Bi on Al's site in rhombohedral LaAlO3 (R-3c) (in its lowest form at each charge) was studied in hybrid DFT (HSE06) (remark: rough, as the host's stress is far from linear; it may have changed its form; not checked against measurements), where its ε(+2/0) − E_VBM at -2% biaxial (001) strain equals 3.131 eV and its CTL (+2/0) referenced to the valence band edge at +1% strain, uniaxial loading along [100] equals 2.922 eV.